Compound; Space group; System; Functional; Mean outward shift of the defect site's first shell of neighbours [Å]; Largest shift of a host atom [Å]
rhombohedral ordered Mg0.2Hg0.4Zn0.4S; R3m, no. 160; neutral missing S atom (site 1 of 5), cell size N_atoms = 30; hybrid DFT (HSE06); 0.008; 1.316
SrPd2ZnGa; I-4m2; neutral Sr vacancy, 25-atom cell; DFT (r2SCAN); -0.019; 0.110